Calculations on SrMg3Hf2Zr2Sb8 (C2/m) with PBEsol yield an energy of mixing from Mg2HfZrSb4 and Sr2HfZrSb4 in the P2/m structure of 23.50 meV/atom.

Calculations on the (0001) surface of LaLuO3 (R-3) (10.2 Å film) with MACE-MPA-0 (machine-learned potential) yield a surface energy of 1.02 J/m2.